DFT results

Formula  Space group  Functional  Volume-normalized absorption cross section of a small nanosphere in water (400–700 nm) [μm²/μm³]  Volume-normalized absorption cross section of a small nanosphere in water (700–1350 nm) [μm²/μm³]
GaRh$_4$Si$_3$  No. 146  DFT-r2SCAN  9.2  5.9
V$_6$CS$_2$  No. 12  DFT-r2SCAN  12  3.9